First-principles data

Formula, Case, Theory, Remark, Isotropic ¹¹B hyperfine coupling constant [MHz], Axial part b of the boron-11 hyperfine tensor (where A∥ = a + 2b) [MHz]
hexagonal BN, "Be dopant on a B site neighboring a N vacancy (BeB–VN), at the measured lattice, charge -1, spin 1/2, about C2v symmetry, nucleus: B with 3 N at 1.43 to 1.44 Å, 2.47 Å from the atom with the most spin", r²SCAN on HSE06 geometries, in a test radical the isotropic part was over 25% off the all-electron value, 7.94, 3.45